DFT results

Compound, Symmetry, Theory, Volume [A^3/atom]
orthorhombic Ca4BiTe2Br, Cmme, DFT-PBEsol, 31